Simulation summary

Sc2LiCu2 (I4/mmm) by HSE → density of states within about 0.2 eV of the Fermi energy 0.323 states/eV per atom
Sc2AuGa3 (P3m1, no. 156) by WC → density of states within about 0.2 eV of the Fermi energy 0.260 states/eV per atom
LaSiBi2 (P4/mmm, no. 123) by LDA (VWN) (remark: doubtful) → density of states within about 0.2 eV of the Fermi energy 0.691 states/eV per atom, ⟨v_F⟩ 6.271 10⁵ m/s
Pt3AgCd2 (P4/mmm, no. 123), lattice fixed to that of Pt3AgZn2 by GAM → density of states within about 0.2 eV of the Fermi energy 0.281 states/eV per atom
Y2Sc2BiSe3 (Cmmm, no. 65) by vdW-DF-cx → density of states within about 0.2 eV of the Fermi energy 0.490 states/eV per atom
RuFeNi4 (Pmmm, no. 47) by MS-PBEl → density of states within about 0.2 eV of the Fermi energy 0.897 states/eV per atom, spin polarisation near the Fermi level -8.11 %, largest on-site spin moment 2.951 μ_B
HfMoS2Te2 (P3m1, no. 156) by DFT-LDA (remark: doubtful: the average over energy may be far from the value at the Fermi level itself, and can even change the other way) → density of states within about 0.2 eV of the Fermi energy 0.503 states/eV per atom
IrAgCoCu (P3m1, no. 156) by GGA-PBEsol → density of states within about 0.2 eV of the Fermi energy 0.958 states/eV per atom, ⟨v_F⟩ 3.181 10⁵ m/s, spin polarisation near the Fermi level -25.26 %, largest on-site spin moment 1.783 μ_B
ZrTi2Se6 (C2/m) by r2SCAN+D3(BJ) → density of states within about 0.2 eV of the Fermi energy 0.121 states/eV per atom
GdMnRuGe2 (I-4m2, no. 119), +2% biaxial strain parallel to (001) by GGA-PBEsol → density of states within about 0.2 eV of the Fermi energy 0.374 states/eV per atom, spin polarisation near the Fermi level -28.32 %, largest on-site spin moment 6.822 μ_B, strain energy per atom 8.427 meV per atom, half-trace of the in-plane stress tensor (compression negative) 3.987 GPa
Fe3Co2PtNi2 (Fmmm, no. 69) by r²SCAN (remark: doubtful: it relaxed to a cell whose proportions differ from the given one's by over 8%) → density of states within about 0.2 eV of the Fermi energy 0.559 states/eV per atom, spin polarisation near the Fermi level -54.69 %, arithmetic mean of the Voigt and Reuss shear moduli 81.60 GPa, VRH Young's modulus 215.4 GPa, largest on-site spin moment 3.133 μ_B, Poisson's ratio (Hill) 0.320
ordered Nb3In0.5Ga0.5 (Pm-3, no. 200), under uniaxial strain of +2.4% in the [111] direction by r²SCAN (remark: doubtful: the cells may differ in a second way, such as a distortion that only some of them made, so their differences needn't come from the stated change) → density of states within about 0.2 eV of the Fermi energy 1.261 states/eV per atom, strain energy per atom 0.518 meV per atom
Ta4VWMn2 (P4/mmm, no. 123) by AM05 → density of states within about 0.2 eV of the Fermi energy 0.634 states/eV per atom
TiV3C3 (R3m), +3% biaxial strain in the (0001) plane, other dimensions held by GGA-PBEsol → density of states within about 0.2 eV of the Fermi energy 0.741 states/eV per atom, strain energy per atom 27.71 meV per atom, half-trace of the in-plane stress tensor (compression negative) 14.02 GPa
TaSn2S2Se4 (C2/m, no. 12), +2.25% shear, axes [010] and [100] by r2SCAN+D3(BJ) → density of states within about 0.2 eV of the Fermi energy 0.184 states/eV per atom, strain energy per atom 0.802 meV per atom, shear stress 0.468 GPa
Y2Pt4CdGa (P-3m1, no. 164) by OFR2 → density of states within about 0.2 eV of the Fermi energy 0.427 states/eV per atom